Q: What does HSE06 give for Li3AcP2 (space group P-3m1)?
A: The VRH shear modulus G is 43.46 GPa, the Hill-averaged Young's modulus is 103.9 GPa, the C11 is 119.8 GPa, the C12 is 22.61 GPa, the C13 is 23.00 GPa and the C33 is 136.8 GPa.

Task: estimate the SevenNet-0 (machine-learned potential) result for OTeY (space group Cmce).
Answer: VRH shear modulus G 25.75 GPa, Hill-averaged Young's modulus 70.27 GPa, Γ-point frequency of the computational cell's topmost phonon branch 454.8 cm⁻¹, isotropic Poisson ratio (VRH) 0.364, isotropic aggregate V_P 4.456 km/s and polycrystalline shear wave velocity 2.057 km/s

Q: What does PET-OMat-S (machine-learned potential) give for Ag2ZnSiTe4 (space group I-4)?
A: The VRH shear modulus G is 15.83 GPa, the Hill-averaged Young's modulus is 42.10 GPa, the C11 is 56.60 GPa, the C12 is 35.14 GPa, the C13 is 34.60 GPa and the C33 is 50.28 GPa.

Task: estimate the MACE-MPA-0 (machine-learned potential) result for the potassium thallium tantalum selenide KTl2TaSe4 (space group I-42m).
Answer: VRH shear modulus G 5.09 GPa, Hill-averaged Young's modulus 14.01 GPa, C11 40.27 GPa, C12 9.27 GPa, C13 10.09 GPa and C33 31.98 GPa

Task: estimate the PET-OMat-S (machine-learned potential) result for the Rh-In compound Rh2In5 (space group C2/m).
Answer: VRH shear modulus G 25.85 GPa, Hill-averaged Young's modulus 70.37 GPa, isotropic Poisson ratio (VRH) 0.361, isotropic aggregate V_P 3.683 km/s, polycrystalline shear wave velocity 1.718 km/s and Debye temperature Θ_D from the average sound velocity 208.3 K

Task: estimate the SevenNet-l3i5 (machine-learned potential) result for the iridium bismuth oxide IrBi2O6 (space group Pc).
Answer: VRH shear modulus G 44.29 GPa, Hill-averaged Young's modulus 109.3 GPa and isotropic Poisson ratio (VRH) 0.233

Q: What does PBEsol give for BeZn2Te3 (space group P3m1)?
A: The VRH shear modulus G is 27.74 GPa, the Hill-averaged Young's modulus is 70.90 GPa, the isotropic Poisson ratio (VRH) is 0.278, the isotropic aggregate V_P is 4.023 km/s, the polycrystalline shear wave velocity is 2.231 km/s and the Debye temperature Θ_D from the average sound velocity is 249.9 K.

Q: What does r²SCAN give for SrPb2Se3 (space group Immm)?
A: The VRH shear modulus G is 27.49 GPa, the Hill-averaged Young's modulus is 69.53 GPa, the isotropic Poisson ratio (VRH) is 0.265, the isotropic aggregate V_P is 3.553 km/s, the polycrystalline shear wave velocity is 2.010 km/s and the Debye temperature Θ_D from the average sound velocity is 214.1 K.

Task: estimate the SevenNet-l3i5 (machine-learned potential) result for the Zr-Zn-Al-Sn compound Zr4Zn6AlSn5 (space group Fmmm).
Answer: VRH shear modulus G 19.24 GPa, Hill-averaged Young's modulus 53.29 GPa, Γ-point frequency of the computational cell's topmost phonon branch 228.2 cm⁻¹, mixing energy relative to Zr2Zn3Al3 and Zr2Zn3Sn3 in the Pmmm structure -4.949 meV atom⁻¹, isotropic Poisson ratio (VRH) 0.385 and isotropic aggregate V_P 3.735 km/s

Task: estimate the MACE-MPA-0 (machine-learned potential) result for the V-Ru-Rh compound VRuRh4 (space group P2/m).
Answer: VRH shear modulus G 140.9 GPa, Hill-averaged Young's modulus 359.4 GPa, isotropic Poisson ratio (VRH) 0.276, isotropic aggregate V_P 6.383 km/s, polycrystalline shear wave velocity 3.553 km/s and Debye temperature Θ_D from the average sound velocity 489.0 K

Q: What does MACE-MPA-0 (machine-learned potential) give for YHfNi (space group P4/nmm)?
A: The VRH shear modulus G is 30.01 GPa, the Hill-averaged Young's modulus is 79.89 GPa, the C11 is 119.1 GPa, the C12 is 64.92 GPa, the C13 is 52.40 GPa and the C33 is 131.4 GPa.

Q: What does MACE-MPA-0 (machine-learned potential) give for BiC6N12Y3 (space group R3)?
A: The VRH shear modulus G is 22.98 GPa, the Hill-averaged Young's modulus is 63.15 GPa, the Γ-point frequency of the computational cell's topmost phonon branch is 2268 cm⁻¹, the mixing energy relative to Y2C3N6 and Bi2C3N6 in the R-3c structure is -5.997 meV atom⁻¹, the isotropic Poisson ratio (VRH) is 0.374 and the isotropic aggregate V_P is 5.928 km/s.

Task: estimate the PET-MAD-S 1.6 (machine-learned potential) result for the scandium aluminum indium nitride Sc2AlIn3N6 (space group P31m).
Answer: VRH shear modulus G 58.52 GPa, Hill-averaged Young's modulus 155.2 GPa, Γ-point frequency of the computational cell's topmost phonon branch 663.7 cm⁻¹, mixing energy relative to AlInN2 and ScInN2 in the P3m1 structure -3.266 meV atom⁻¹, isotropic Poisson ratio (VRH) 0.326 and isotropic aggregate V_P 6.541 km/s

Task: estimate the MACE-MPA-0 (machine-learned potential) result for the Ca-Au-Ga-Al compound CaAu2GaAl (space group P4/nmm).
Answer: VRH shear modulus G 18.00 GPa, Hill-averaged Young's modulus 49.66 GPa, C11 91.34 GPa, C12 41.84 GPa, C13 66.49 GPa and C33 101.7 GPa

Q: What does MACE-MPA-0 (machine-learned potential) give for the strontium nickel hydride Sr2NiH5 (space group I4mm)?
A: The VRH shear modulus G is 28.73 GPa, the Hill-averaged Young's modulus is 71.04 GPa, the C11 is 82.38 GPa, the C12 is 32.29 GPa, the C13 is 25.60 GPa and the C33 is 73.77 GPa.

Q: What does PBEsol give for the titanium palladium sulfide Ti4PdS8 (space group I-4m2)?
A: The VRH shear modulus G is 21.87 GPa, the Hill-averaged Young's modulus is 60.01 GPa, the C11 is 94.66 GPa, the C12 is 70.04 GPa, the C44 is 32.10 GPa and the isotropic Poisson ratio (VRH) is 0.372.